When cubic zirconium iridium antimonide (ZrIrSb) (F-43m, #216) is calculated with DFT (r2SCAN), the incompressibility is 162 GPa.

When monoclinic Zr2GaMn2YN6 (Cm, #8) is calculated with DFT (r2SCAN), the incompressibility is 164 GPa.

We ran r²SCAN+U on tetragonal magnesium vanadium oxide (MgV2O4) (I4_1/a, #88) and found that its incompressibility is 177 GPa.

We ran DFT (r2SCAN) on Ge2ReO6 (P-31m) and found that its incompressibility is 261 GPa.

We ran r²SCAN+U+rVV10 on CuFeGaRhO5 (P3m1) and found that its incompressibility is 204 GPa.

When TiTcO4 (P-421m) is calculated with r²SCAN+U, the incompressibility is 243 GPa.

When cubic PuCmFe4 (F-43m, #216) is calculated with DFT (r2SCAN), the incompressibility is 99 GPa.

We ran r²SCAN+rVV10 on orthorhombic RbOCN (Pbcm, #57) and found that its incompressibility is 25 GPa.

We ran DFT (PBEsol) on Nb5As4 (I4/m) and found that its incompressibility is 121 GPa.

When rhombohedral radium bismuth oxide (RaBiO3) (R3, #146) is calculated with DFT (r2SCAN), the incompressibility is 80 GPa.

We ran DFT (PBEsol) on tetragonal Co-Ag-Zn compound Co4AgZn5 (P4/mmm, #123) and found that its incompressibility is 159 GPa.

We ran DFT (r2SCAN) on cubic ordered Ba1.5Sr0.5ZnIrO6 (Pn-3m, #224) and found that its incompressibility is 143 GPa.

We ran DFT (r2SCAN) on rhombohedral bismuth chromium oxide (BiCrO3) (R3c, #161) and found that its incompressibility is 139 GPa.

When rhombohedral Be4Mg3P4S (R-3m, #166) is calculated with r²SCAN+rVV10, the incompressibility is 92 GPa.

We ran DFT (r2SCAN) on Ba3SrTa2Mo2O12 (Pn-3m) and found that its incompressibility is 174 GPa.

When Heusler SnTiCo2 is calculated with DFT (r2SCAN), the incompressibility is 172 GPa.